Simulation summary

Ca6Mg5Al (C2/m), neutral calcium vacancy (V_Ca) (next to 2 Al, 6 Ca and 6 Mg), 24-atom cell by optB88-vdW -> density of states within about 0.4 eV of the Fermi level 0.749 states/eV per atom
NbSnS2Se2 (C2/m) by DFT-HSE06 -> density of states within about 0.4 eV of the Fermi level 0.261 states/eV per atom
MoAl5 (P6_322), germanium atom occupying an aluminum lattice site (Ge_Al) (site 2 of 3), 1 in 30 by HISS -> density of states within about 0.4 eV of the Fermi level 0.156 states/eV per atom
tungsten dioxide (Fm-3m), indium atom occupying a tungsten lattice site (In_W), 1 in 8 by SCAN+rVV10 -> density of states within about 0.4 eV of the Fermi level 1.042 states/eV per atom